Computed values

Sb solute at the Σ3 (111)[1$\bar{1}$0] STGB in fcc Cu, one solute atom per 0.66 nm² by RPBE (remark: only its sign in r2SCAN was checked against measurements) -> Rice-Wang change in the work of separation per solute atom (negative if embrittling) (solute at its most stable site on either fracture surface) -1.55 eV
SiO$_{2}$/Si$_{0.75}$Ge$_{0.25}$(110) strained to Si, added P atom (bonded to 3 O at 1.59 to 1.64 Å; 4.3 Å into the amorphous SiO2 from the interface) at a Si dangling bond (backed by three O) with P in place of the Si (charge 0; 4.3 Å into the amorphous SiO2 from the interface) in a stack by r²SCAN ΔSCF on HSE06 geometries (remark: atoms' shifts narrowly missed their lab check; one small model of the interface) -> core-level P 2p3/2 binding energy (from the valence band maximum of Si0.75Ge0.25, calibrated to one measured line) 133.11 eV
monolayer MoS2, with one top S in 16 missing, etch step COF2(g) → COF (near the surface, with no covalent bond to it) + F (on 3 Mo) (COF2 breaking its C-F bond), 1.40 nm² cell by transition-state theory on rev-vdW-DF2//r²SCAN+rVV10 (remark: not checked against measurements) -> log10 of the rate of crossing the barrier in s⁻¹ (from the gas at 1 Torr, per free site, 25 °C) -17.0, log10 of the rate of crossing the barrier in s⁻¹ (from the gas at 1 Torr, per free site, 250 °C) -8.4, log10 of the rate of crossing the barrier in s⁻¹ (from the gas at 1 Torr, per free site, 600 °C) -3.6, log10 of the rate constant of crossing the barrier in s⁻¹ (from the adsorbed state, 25 °C) -9.9, log10 of the rate constant of crossing the barrier in s⁻¹ (from the adsorbed state, 250 °C) -0.2
otherwise H-saturated Si(110) surface, those unreacted Si-H bonds that were held in place (8 per cell) around the step SiH2Cl* → SiH* + HCl(g) (at two bonded surface atoms (Ge-SiH2Cl and Ge-H)), 1.3 nm² cell by finite-field PBEsol (remark: not checked against measurements; each bond is taken as a local mode) -> summed infrared intensity of their stretches (before the step, field normal to the surface) 43 km/mol
Ru (space group P6$_{3}$/mmc, hexagonal), randomly placed Zn atoms on Ru sites, 12.0 per 100 lattice sites by DFT (PBEsol) -> shortest distance from Zn to the nearest Zn 2.59 Å, shortest distance from Zn to the nearest Ru 2.59 Å, shortest distance from Ru to the nearest Ru 2.54 Å
alpha-quartz SiO2 (space group P3221), Ge on Si's site next to N on O's site, in its lowest form at each charge by DD-r²SCAN (remark: the supercell may bias an open shell's anisotropy; not checked against measurements) -> lowest principal value of the elastic dipole (positive if it expands the crystal) (charge 0) -0.2 eV, middle principal value of the elastic dipole (positive if it expands the crystal) (charge 0) 0.7 eV, highest principal value of the elastic dipole (positive if it expands the crystal) (charge 0) 3.2 eV
a-In–Ga–Zn–O with cation ratio In:Ga:Zn = 4:1:1, Ga atom (bonded to 5 O; 3.24 Å from the defect) at an O vacancy (charge 0; the missing O was bonded to 3 In and 1 Zn; nearest metals In at 1.9 Å, In at 2.2 Å, Zn at 2.5 Å, In at 2.6 Å and Ga at 3.2 Å) by DFT (r2SCAN) (remark: such values missed their lab check; a learned potential made the glass) -> quadrupole coupling C_Q of ⁷¹Ga -17.0 MHz, field-gradient asymmetry η 0.86
crystalline InGaZnO$_{4}$ (R3m) at a substitutional Re doping level of 1.4×10²¹/cm³ (In-site fraction 11.1%), crystal with Ga and Zn in separate layers, periodic array of neutral dopants, at the undoped r2SCAN lattice, no spin-orbit coupling by TASK on r²SCAN geometries (remark: the same calculation in HSE06 missed its lab check) -> rise of the absorption edge (undoped host with as many electrons in rigid bands) 1.265 eV, optical effective mass (undoped host with as many electrons in rigid bands) 0.476 m_e, unscreened plasma energy (undoped host with as many electrons in rigid bands) 1.99 eV
wurtzite AlN (space group P63mc), Na on Al's site, charge +1, spin 3/2, about C3v symmetry, nucleus: Al with 4 N at 1.86 to 1.90 Å, 3.22 Å from the atom with the most spin, mean of 3 alike by r²SCAN on HSE06 geometries (remark: the isotropic part lacks core polarization) -> isotropic ²⁷Al hyperfine coupling a -4.35 MHz, axial ²⁷Al hyperfine coupling b (A∥ = a + 2b) 0.22 MHz
monoclinic HfO$_{2}$, titanium-strontium pair (Ti$_{\mathrm{Hf}}$–Sr$_{\mathrm{Hf}}$), in its lowest form at each charge by hybrid DFT (HSE06) (remark: the pair may not be bound; not checked against measurements) -> transition level above valence band (-2/-3) 4.42 eV, pressure coefficient of the transition level's height above the valence band (-2/-3) 22 meV/GPa, pressure coefficient of the transition level's depth below the conduction band (-2/-3) -22 meV/GPa
bare Mo(110) surface, band of the C-H stretch of CH3 bonded to three Mo (the 2nd highest in wavenumber of 3 such; one mode per cell) at the reacting site after the step InMe3 → InMe2* + Me*, 1.1 nm² cell by DFT (PBEsol) (remark: such values missed their lab check in r2SCAN+rVV10; the product may have lower forms) -> harmonic wavenumber 2661 cm-1
a-Ga-Zn-O (cation ratio Ga:Zn = 1:2), Zn atom (with a share of the trapped electrons; neighbours O at 1.98, 2.04 and 2.14 Å; nearest metal Ga at 2.43 Å; 1.54 Å from the defect) at an O vacancy holding one H (charge -1; as H on metal; the missing O was bonded to 1 Ga and 2 Zn; nearest metals Zn at 1.5 Å, Ga at 1.6 Å, Zn at 1.9 Å, Ga at 3.2 Å and Zn at 3.2 Å) by LAK on r²SCAN geometries (remark: such values missed their lab check; a learned potential made the glass; metals trap two of the electrons, and in HSE06 such forms are almost never as stable as charge +1) -> quadrupole coupling C_Q of ⁶⁷Zn 25.6 MHz, field-gradient asymmetry η 0.39
bare Ir(111) surface, band of the C-C stretch of CH bonded to two C and Ir (mixed with the bend of CH bonded to two C and Ir; the 2nd highest in wavenumber of 3 such; one mode per cell) at the reacting site after the step RuCp2 → Ru(C5H5)* + C5H5*, 1.0 nm² cell by r²SCAN+rVV10 (remark: the product may have lower forms) -> mean length of the stretching bonds 1.479 Å, Cartesian force constant between the bond's two atoms (along the bond) 20.8 eV/Å², share of the named motion in the band 42 %
adsorbed Al(CH$_{2}$CHCH$_{2}$)(CH$_{3}$) on Al-terminated NiAl(100) by rev-vdW-DF2 (remark: this method missed its lab check; some starts fell apart, so it may be short-lived) -> formation energy (against Al(s), CH4(g) and H2(g)) 1.86 eV
Ti/Ni(100), single adatom at a close-packed step by transition-state theory on RPBE (remark: the same calculation in r2SCAN+rVV10 missed its lab check on barriers) -> rate per path of descending the step by a hop (25 °C) 3.8e-08 s⁻¹, rate per path of descending the step by a hop (100 °C) 0.00037 s⁻¹, rate per path of descending the step by a hop (250 °C) 13 s⁻¹, rate per path of descending the step by a hop (400 °C) 4400 s⁻¹
SiHI$_{2}$* on Co/Si-terminated CoSi(100) precovered with 20.5 Co*/nm², 1.17 nm² cell by rev-vdW-DF2 (remark: an adsorbed state may be short-lived) -> net Bader charge on the adsorbate -0.03 e, work function change on adsorption 0.03 eV, highest harmonic wavenumber of the adsorbate 1642 cm-1
adsorbed Ag monomer at a type-B step (triangular microfacet) on Re(0001) by transition-state theory on PBEsol with r²SCAN+rVV10's prefactor (remark: the same calculation in r2SCAN+rVV10 missed its lab check on barriers) -> rate per path of hopping along the step's foot (25 °C) 160000 s⁻¹, rate per path of hopping along the step's foot (100 °C) 3.9e+06 s⁻¹, rate per path of hopping along the step's foot (250 °C) 1.5e+08 s⁻¹, rate per path of hopping along the step's foot (400 °C) 1.1e+09 s⁻¹
cassiterite (SnO$_{2}$), cadmium on the tin site, in its lowest form at each charge by hybrid DFT (HSE06) (remark: not checked against measurements) -> lowest principal value of the elastic dipole (positive if it expands the crystal) (charge -2, Fermi level at the valence band top) 10.6 eV, middle principal value of the elastic dipole (positive if it expands the crystal) (charge -2, Fermi level at the valence band top) 16.2 eV, highest principal value of the elastic dipole (positive if it expands the crystal) (charge -2, Fermi level at the valence band top) 17.4 eV
polar orthorhombic (Pca21) HfO2 with Sr on 3.12% of the cation sites and W on 3.12% of the cation sites, stress-free, one quasi-random Hf30SrWO64 cell, uniform polarization reversal through the tetragonal structure by r²SCAN+rVV10 (remark: this method missed its lab check; probably an upper bound; the tetragonal structure is distorted; real films switch at far lower fields) -> intrinsic coercive field from the path's steepest slope (forward) 13.0 MV/cm, intrinsic coercive field from the path's steepest slope (backward) 15.2 MV/cm
InP (space group F$\bar{4}$3m, cubic), Ni on In's site at the In core of the 30° Shockley partial, Burgers vector 1/6⟨112⟩, line along ⟨110⟩, glide plane (111), core structure: glide set, with its core atoms paired along the line, one defect per 16.7 Å of line by HSE06 on r²SCAN geometries (remark: the same calculation in r2SCAN missed its lab check in Si) -> binding energy to the dislocation (positive if they attract, Fermi level 0.83 eV above the valence band) 0.80 eV, binding energy to the dislocation (positive if they attract, Fermi level 1.33 eV above the valence band) 0.27 eV
Rh (space group Fm$\bar{3}$m, cubic), step along [001] on the (110) surface, unreconstructed, one layer high, from the vicinal (210) surface with terraces 4.0 Å wide by r²SCAN+rVV10 on rescaled PBEsol geometries (remark: run without spin, though a magnetic state lies lower; rough, as it depends on the slab's thickness; such dipoles came out smaller than the few measured ones) -> step dipole moment per period (positive if it lowers the work function) -0.016 D
α-Al2O3 (space group R-3c), Y on Al's site next to interstitial O, charge +2, spin 1, about C1 symmetry, nucleus: Al with 6 O at 1.80 to 2.04 Å, 3.19 Å from the atom with the most spin by hybrid DFT (HSE06) (remark: the isotropic part lacks core polarization) -> isotropic ²⁷Al hyperfine coupling a 6.98 MHz, axial ²⁷Al hyperfine coupling b (A∥ = a + 2b) 2.13 MHz
a free-standing (001) film of 6 cation layers cut from monoclinic (P21/c) ZrO2, 2×1 cell, bare, doped with 2 La for Zr and 1 O vacancy per 54 Å² cell, dopants in the second cation layer by LDA on r²SCAN+rVV10 geometries (remark: not checked against measurements; includes a lasting rearrangement of the host) -> solution energy (taking up hexagonal La2O3 and giving off monoclinic ZrO2) -0.317 eV per La, change on doping in the vacuum-level step (face near the dopants minus far face) -0.46 eV
a-In-Ga-O (cation ratio In:Ga = 1:1), O atom (neighbours Ga at 1.93 Å (which has 4 O), In at 2.12 Å (4 O), In at 2.18 Å (5 O), In at 2.42 Å (6 O); 2.65 Å from the defect) at an O vacancy with one H 4.3 Å away (charge -1; as H on metal; the missing O was bonded to 1 In and 2 Ga; the metals nearest to the vacant site are Ga at 1.6 Å, Ga at 1.7 Å, In at 1.8 Å, Ga at 2.7 Å and Ga at 4.2 Å) by LAK ΔSCF on r²SCAN geometries (remark: not checked against measurements; a learned potential made the glass; metals trap two of the electrons, and in HSE06 such forms are almost never as stable as charge +1; without the cell's charged background, about 0.2 eV higher per unit of positive charge) -> core-level O 1s binding-energy shift (relative to its element's mean in the defect-free film) 0.40 eV
4H-SiC (space group P6$_{3}$mc, hexagonal), fluorine-magnesium pair (F$_{\mathrm{i}}$–Mg$_{\mathrm{Si}}$), on the hexagonal site of Si, net spin 1 μB at charge -2 and 0 μB at charge -3 by DD-r²SCAN (remark: one charge is never the lowest (negative U); the pair isn't bound at some charges; from an extrapolated curve; such barriers missed their lab check, and real ones can be far lower) -> classical capture barrier from the configuration-coordinate curves (hole capture at charge -3) 1.86 eV
the reactant complex of the gas-phase ligand exchange NbH2F3 + AlH3 → NbH3F2 + AlH2F, singlet by ωB97M-V//ωB97X-D3(BJ) (remark: not checked against measurements) -> enthalpy at 298 K relative to the separated reactants -128.2 kJ/mol
gaseous MgCp2, name: bis(cyclopentadienyl)magnesium by binary-encounter-Bethe (BEB) theory on Hartree-Fock orbitals with an ωB97M-V threshold (remark: this method missed its lab check) -> peak total electron-impact ionization cross section 24.2 Å²
α-BeO, vacant oxygen site, net spin 0 μB at charge 0 and 1 μB at charge -1 by DD-r²SCAN (remark: one charge is never the lowest (negative U)) -> transition level above valence band (0/-1) 9.83 eV, transition level below conduction band (0/-1) 1.88 eV
OsSi (space group Pm$\bar{3}$m, cubic), free-standing 3.95 nm thick (110) film, 19 atomic layers, 300 K, current along [001] by PBEsol on rescaled r²SCAN geometries (remark: not checked against measurements) -> ballistic conductance per width 24.8 G₀/nm, ballistic conductance per cross-sectional area 0.487 ×10¹⁵ S/m², ratio to the bulk's ballistic conductance per area 1.09, ratio to the bulk's conductivity (at the same constant relaxation time) 0.822
bottom Pt(111) / wurtzite Al$_{0.67}$Sc$_{0.33}$N (0001) / top W(110) capacitor at short circuit, 8 cation planes thick, ordered alloy with zigzag chains of the rarer cation, fcc Pt and bcc W strained to fit the film, abrupt single-domain model, polarized toward the top interface by r²SCAN+rVV10 (remark: not checked against measurements; an electrode reconstructed) -> out-of-plane zero-field polarization of the structure in the film's middle (counted from the layered hexagonal structure) 104.2 μC/cm², electric displacement field in the film's middle 103.1 μC/cm², out-of-plane strain in the film's middle (relative to the bulk at the same in-plane lattice) -0.3 %
amorphous Ga-Zn oxide (Ga:Zn = 5:1), Zn atom (bonded to 4 O at 1.94 to 2.02 Å), defect-free, quenched sample 3 by r²SCAN with semicore states (remark: such values missed their lab check; a learned potential made the glass) -> quadrupole coupling C_Q of ⁶⁷Zn 33.5 MHz
a-In-Ga-O (cation ratio In:Ga = 1:2), O atom (bonded to 3 Ga; 3.68 Å from the defect) at interstitial H (charge -1; as a hydroxyl; nearest metals Ga at 2.5 Å, In at 2.7 Å, Ga at 2.8 Å, Ga at 3.0 Å and In at 3.1 Å) by DFT (r2SCAN) (remark: such values missed their lab check; a learned potential made the glass; metals trap two of the electrons, and in HSE06 such forms are almost never as stable as charge +1) -> quadrupole coupling C_Q of ¹⁷O 5.98 MHz, field-gradient asymmetry η 0.26